DFT results

Task: estimate the DFT-PBEsol result for the neutral Al vacancy (site 3 of 3) in rhombohedral ScAl3O6 (R3) (40-atom cell).
Answer: mean radial shift ⟨Δr⟩ of the defect's first neighbours (negative if inward) 0.170 angstrom and largest atomic shift in the host crystal 0.217 angstrom

Task: estimate the DFT-PBE result for the neutral Te vacancy in trigonal Mg3SSeTe (P3m1) (54-atom cell).
Answer: mean radial shift ⟨Δr⟩ of the defect's first neighbours (negative if inward) -0.297 angstrom and largest atomic shift in the host crystal 0.578 angstrom

Q: What does DFT-PBEsol give for a neutral Si-on-C antisite in Si2CGe (P3m1) (under +2% of biaxial strain in the (0001) plane (on the ordered crystal's own axes), 36-atom cell)?
A: The mean radial shift ⟨Δr⟩ of the defect's first neighbours (negative if inward) is 0.283 angstrom and the largest atomic shift in the host crystal is 0.329 angstrom.

Q: What does DFT-PBE give for the neutral Ge vacancy (next to 3 Ge and 1 Sn) in trigonal Ge2Sn (P-3m1) (24-atom cell)?
A: The mean radial shift ⟨Δr⟩ of the defect's first neighbours (negative if inward) is -0.558 angstrom and the largest atomic shift in the host crystal is 2.026 angstrom.

Task: estimate the DFT (LDA) result for the neutral In vacancy (site 3 of 4) in triclinic In4GaAlAs6 (P1) (24-atom cell).
Answer: mean radial shift ⟨Δr⟩ of the defect's first neighbours (negative if inward) -0.301 angstrom and largest atomic shift in the host crystal 0.500 angstrom

Task: estimate the DFT-PBE result for the neutral O vacancy in tetragonal GeSiO4 (I-4) (30-atom cell).
Answer: mean radial shift ⟨Δr⟩ of the defect's first neighbours (negative if inward) -0.294 angstrom and largest atomic shift in the host crystal 0.611 angstrom

Task: estimate the DFT-r2SCAN result for the neutral Ti vacancy (site 1 of 2) in triclinic HfZrTi4N6 (P-1) (24-atom cell).
Answer: mean radial shift ⟨Δr⟩ of the defect's first neighbours (negative if inward) 0.090 angstrom and largest atomic shift in the host crystal 0.103 angstrom

Q: What does DFT-PBEsol give for the neutral Cd vacancy in rhombohedral CdZnO2 (R3m) (28-atom cell)?
A: The mean radial shift ⟨Δr⟩ of the defect's first neighbours (negative if inward) is 0.015 angstrom and the largest atomic shift in the host crystal is 0.162 angstrom.

Task: estimate the DFT-r2SCAN result for the neutral W vacancy (next to 6 Si, 4 Ti and 2 W) in orthorhombic TiW2NbSi4 (Pmm2) (32-atom cell).
Answer: mean radial shift ⟨Δr⟩ of the defect's first neighbours (negative if inward) -0.040 angstrom and largest atomic shift in the host crystal 0.153 angstrom

Task: estimate the DFT-PBEsol result for a neutral Ru-on-Ir antisite in NbRu2Ir (P4/mmm) (32-atom cell).
Answer: mean radial shift ⟨Δr⟩ of the defect's first neighbours (negative if inward) -0.006 angstrom and largest atomic shift in the host crystal 0.010 angstrom

Task: estimate the DFT-PBE result for the neutral Te vacancy (next to 1 Bi and 2 Sb) in triclinic BiSb3Se3Te3 (P1) (30-atom cell).
Answer: mean radial shift ⟨Δr⟩ of the defect's first neighbours (negative if inward) -0.065 angstrom and largest atomic shift in the host crystal 0.228 angstrom

Q: What does DFT-PBEsol give for the neutral Sn vacancy in orthorhombic Cu6SnGe (Pmm2) (32-atom cell)?
A: The mean radial shift ⟨Δr⟩ of the defect's first neighbours (negative if inward) is -0.096 angstrom and the largest atomic shift in the host crystal is 0.161 angstrom.

Task: estimate the PBE+D3(BJ) result for a neutral S-on-Sn antisite in trigonal ZrSnS4 (P-3m1) (24-atom cell).
Answer: mean radial shift ⟨Δr⟩ of the defect's first neighbours (negative if inward) -0.092 angstrom and largest atomic shift in the host crystal 0.094 angstrom

Q: What does DFT-PBEsol give for the neutral Ge vacancy (site 2 of 3) in monoclinic Ge3Si5 (Cm) (32-atom cell)?
A: The mean radial shift ⟨Δr⟩ of the defect's first neighbours (negative if inward) is -0.324 angstrom and the largest atomic shift in the host crystal is 0.401 angstrom.

Q: What does DFT-PBE give for the neutral Sb vacancy in tetragonal B2AsSb (P-4m2) (32-atom cell)?
A: The mean radial shift ⟨Δr⟩ of the defect's first neighbours (negative if inward) is -0.189 angstrom and the largest atomic shift in the host crystal is 0.766 angstrom.

Q: What does DFT-PBE give for a neutral Al-on-Y antisite in trigonal YAl2N3 (P-3m1) (24-atom cell)?
A: The mean radial shift ⟨Δr⟩ of the defect's first neighbours (negative if inward) is -0.135 angstrom and the largest atomic shift in the host crystal is 0.136 angstrom.